Calculated properties

[DFT (PBEsol)] RuCoAl2 in #123, (110) surface, 6.2-Å-thick slab: E_surf = 2.5 J m-2